DFT results

[r2SCAN on r2SCAN+rVV10 geometries] hydrogenated amorphous carbon (a-C:H) with 36% H (modelled as C96H54), one NO molecule, at one cell's bottleneck, centred 1.7 Å from the nearest atom of the undisturbed glass, closest contact N to H 1.81 Å (remark: not checked against measurements; the glass is a bond-switching model; the search can miss sites where the gas takes an electron or reacts): activation energy for permeation, from the gas phase to the top of the easiest path through the glass = 1.01 eV, activation energy for diffusion, from the most stable site to the top of the easiest path through the glass = 1.21 eV
[rev-vdW-DF2 on r2SCAN+rVV10 geometries] amorphous SiO2 of ordinary density, built by bond switching, one H2O molecule, at one cell's bottleneck, in a ring of 8 Si and 8 O atoms, centred 1.98 Å from the nearest atom of the undisturbed glass, closest contact H to O 1.60 Å (remark: not checked against measurements; the glass is a bond-switching model): activation energy for permeation, from the gas phase to the top of the easiest path through the glass = 0.59 eV, activation energy for diffusion, from the most stable site to the top of the easiest path through the glass = 1.08 eV
[rev-vdW-DF2 on r2SCAN+rVV10 geometries] porous OSG low-k dielectric (SiCOH) with Si:CH3 = 3:2 (represented by Si₂₇C₁₈O₄₅H₅₄), one Ne atom, at one supercell's bottleneck, with a closest Ne–H contact of 2.91 Å and its centre 2.89 Å from the nearest atom of the empty host (remark: not checked against measurements; the glass is a bond-switching model; a lower path may be missing; the top is approximate, as no saddle converged): activation energy for permeation, from the gas phase to the top of the easiest path through the glass = -0.05 eV, activation energy for diffusion, from the most stable site to the top of the easiest path through the glass = 0.03 eV
[r2SCAN+rVV10] organosilicate glass (SiCOH) with CH2 as a quarter of its bridges (modelled as Si32C16O48H32), one Ar atom, at one cell's bottleneck, in a ring of 11 Si, 3 C and 8 O atoms, centred 0.89 Å from the nearest atom of the undisturbed glass, closest contact Ar to H 2.37 Å (remark: not checked against measurements; the glass is a bond-switching model): activation energy for permeation, from the gas phase to the top of the easiest path through the glass = 1.12 eV, activation energy for diffusion, from the most stable site to the top of the easiest path through the glass = 1.35 eV, permeation-barrier zero-point correction ΔE_ZPE = 0.02 eV
[r2SCAN+rVV10] a-SiN:H with 20 at.% H (Si₄₄N₆₂H₂₆ model), one Ne atom, diffusion bottleneck in one simulation cell, ring of 8 Si + 8 N, center 1.87 Å from the nearest unperturbed host atom, closest contact d(Ne–H) = 2.12 Å (remark: not checked against measurements; the glass is a bond-switching model; the barrier is only a lower bound for its path; the top is approximate, as no saddle converged): activation energy for permeation, from the gas phase to the top of the easiest path through the glass = 1.14 eV, activation energy for diffusion, from the most stable site to the top of the easiest path through the glass = 1.13 eV, permeation-barrier zero-point correction ΔE_ZPE = 0.04 eV
[PBE0-D3(BJ) on r2SCAN+rVV10 geometries] OSG network (SiCOH) of composition Si₃₀C₁₀O₅₅H₃₀ with a third as many CH3 groups as silicon atoms, one N2 molecule (remark: not checked against measurements; the glass is a bond-switching model; in some cells what the saddle joins is unconfirmed, or the top is approximate, as no saddle converged, or the barrier is only a lower bound for its path): permeation energy barrier ΔE_perm (top of the easiest pathway through the glass, with the free gas as zero), median value for 5 cells = 0.48 eV
[r2SCAN on r2SCAN+rVV10 geometries] hydrogenated amorphous SiC with 42 atomic percent hydrogen (simulated as Si₄₀C₄₄H₆₀), one CH4 molecule, permeation bottleneck of one glass cell, within a ring comprising 9 silicon and 9 carbon atoms, nearest atom of the undisturbed matrix 1.53 Å from the centre, shortest contact 1.67 Å, H to H (remark: not checked against measurements; the glass is a bond-switching model): activation energy for permeation, from the gas phase to the top of the easiest path through the glass = 2.81 eV, activation energy for diffusion, from the most stable site to the top of the easiest path through the glass = 2.90 eV
[rev-vdW-DF2 on r2SCAN+rVV10 geometries] hydrogenated amorphous silicon carbon nitride (SiCN:H) with 39 at.% H (model composition Si₃₆N₂₂C₂₈H₅₄), one Ar atom, at one supercell's bottleneck, with a closest Ar–H contact of 2.22 Å and its centre 2.02 Å from the nearest atom of the empty host (remark: not checked against measurements; the glass is a bond-switching model): activation energy for permeation, from the gas phase to the top of the easiest path through the glass = 0.69 eV, activation energy for diffusion, from the most stable site to the top of the easiest path through the glass = 0.74 eV